DFT results

- AuMg3Zn2 (space group Amm2): SevenNet-0 (machine-learned potential) volume 17.9 Å³ per atom